Simulation summary

Compound; Symmetry; Case; Theory; Remark; E_vac − EF [eV]; measured
(010)-oriented monoclinic PtNiCu2 surface; C2/m, No. 12; 5.3 Å thick layer; PBEsol; -; 4.92; -
(100)-oriented C54 TiSi2 surface; Fddd, No. 70; 4.8 Å thick layer; WC; -; 3.69; TiSi2 (Fddd): work function 4.1 eV
(11-20)-oriented rhombohedral ScTaC2 surface; R-3m, No. 166; 9.5 Å thick layer; LDA; -; 3.95; -
(001)-oriented orthorhombic CrGeTe2 surface; Pnnm, No. 58; 8.2 Å thick layer; vdW-DF-cx; -; 4.50; -
(010)-oriented orthorhombic CoB surface; Cmcm, No. 63; 10.7 Å thick layer; PBEsol; -; 5.17; -
(0001)-oriented hexagonal Mn3Ir surface; P63/mmc, No. 194; 6.1 Å thick layer; PBE; doubtful; 5.00; -
ThCo2As2; -; (100) slab, thickness: approx. 8 Å, indexing: ordered cell; PBEsol; -; 4.07; -
CoPt2Ni; Pmmm; (110) surface, 8.7 Å film; PBE; -; 5.25; -
(001)-oriented B20 CoSi surface; P213, No. 198; 4.4 Å thick layer; PBE; -; 4.61; CoSi (P213): work function 4.87 eV (polycrystal)
(11-20)-oriented rhombohedral CoFe surface; R-3m, No. 166; 6.2 Å thick layer; PBEsol; -; 4.37; -
(11-20)-oriented trigonal CuGaOS surface; P3m1, No. 156; 6.9 Å thick layer; revPBE; doubtful; 4.95; -
RuNiSi; P-62m; (10-10) surface, 11.5 Å film; PBEsol; -; 5.04; -
(100)-oriented monoclinic Pt3Se4Te2 surface; C2/m, No. 12; 10.1 Å thick layer; PBE; -; 5.28; -
W; Im-3m; (111) surface, 10.9 Å film; PBE; -; 4.17; work function 4.46 eV (single crystal, (111) face, field emission)
(100)-oriented tetragonal NaGa4 surface; I4/mmm, No. 139; 6.3 Å thick layer; r2SCAN; -; 3.91; -
rock-salt ZrN; Fm-3m; (001) surface, 4.6 Å film; LDA; -; 2.28; ZrN (Fm-3m): work function 3.9 eV